crystal & symmetry & case & method & result \\
\hline
CdMg$_3$Te$_4$ & P$\bar{4}$3m, #215 & - & PET-OMat-S (machine-learned potential) & cell volume per atom 35.0 Å3/atom \\
Sn$_2$GeSi & P3m1, #156 & 4.5 GPa & DFT-PBE & cell volume per atom 26.7 Å3/atom \\
Al$_2$Ga$_3$As$_4$Sb & R3m, #160 & (0001) in-plane biaxial strain of +0.8% & DFT-PBEsol & cell volume per atom 24.3 Å3/atom \\
BiNbLi$_2$O$_6$ & R3, #146 & (0001) in-plane biaxial strain of +3% & DFT-PBEsol & E$_{strain}$ 14.38 meV atom⁻¹; average in-plane stress (σ$_{xx}$ + σ$_{yy}$)/2 (tensile > 0) 6.695 GPa \\